Computed values

At the PBEsol+DMFT level, a Sn_Al center in monoclinic aluminum orthoniobate [C2/m] (1 in 6) shows a long-time d-shell moment in the paramagnet (maximum over sites) of 0.836 μB and a maximum short-time (τ = 0) d-shell moment of 1.522 μB.

According to DFT-HSE06, K₅Na₃O₄ (potassium sodium oxide) [Imm2] has a volume of 21.9 A^3/atom.

At the DFT-HSE06 level, Br substituting for Cl (next to 1 Mn) in Fr2MnCl4 [I4/mmm] (1 in 16) shows an a of 5.230 Å, a unit cell dimension c of 17.45 Å, an avg. dopant–NN distance of 2.692 Å and a ΔV/V (per-atom volumes) of 0.924 %.

At the HISS level, the (100) surface of BaIn2Te4 [I422] (12.7 Å film) shows a computed min. direct gap of 2.259 eV.

According to DFT-PBEsol, As1 N1 Sr2 Zn1 [P2₁/m] (remark: doubtful) has an ε_s of 19.6.

According to DFT-HSE06, a neutral V_Mo center (next to 4 Mo and 4 Ta) in intermetallic Ta₂Mo₃ [R3̄m] (35-atom cell) has an electronic density of states near the Fermi level (within about 0.4 eV) of 0.485 states/eV per atom.

At the optB88-vdW level, a Ga_Ge center in stannite CZGeS [I4̄2m] (1 in 5) (remark: doubtful: it includes the strain energy of another functional's geometry) shows a ΔE_sub of -0.94 eV.

According to DFT (LDA), a (001) slab of intermetallic Zr₂Ni₇ [C2/m] (17.9 Å film) has an electronic density of states near the Fermi level (within about 0.2 eV) of 1.005 states/eV per atom.

According to DFT-HSE06, As2 N1 O2 P1 Th4 [Pm] has an electron effective mass of 0.58 m₀.

At the DFT-PBEsol level, Y₂NbVO₈ (yttrium niobium vanadium oxide) [I4̄m2] shows a volume of 13.8 A^3/atom.

At the r2SCAN+rVV10 level, a neutral Pd-on-Se antisite in a sheet of PdSeO3 (40-atom cell) (remark: doubtful) shows an electron affinity (EA) of 4.67 eV.

At the PET-OMat-S (machine-learned potential) level, intermetallic Ta₃Ti₂WRu₆ [Imm2] shows an isotropic aggregate V_S of 2.684 km s⁻¹ and a Θ_D (elastic) of 359.9 K.